Calculated properties

Q: What does HSE06 give for the neutral point defect Va_Zn (site 3 of 6) in MgZn6S7 (space group R3m, rhombohedral) (supercell of 42 atoms) (remark: doubtful: the moment doesn't fit the electron count, so bands are partly filled on this k-mesh)?
A: The calculated widest band gap in the vicinity of the Fermi level is 2.824 eV, the calculated E_gap (HOMO-LUMO) is 0.000 eV, the M_tot per cell is 1 Bohr magnetons and the maximum spin magnetic moment on a single atom is 0.382 Bohr magnetons.

Task: estimate the r2SCAN result for the neutral point defect Cu_Al (next to 11 Al, 2 Cu and 2 Ru) in RuIrCu2Al8 (space group C222, orthorhombic) (36-atom supercell, referenced to the pure elements).
Answer: formation energy 1.01 eV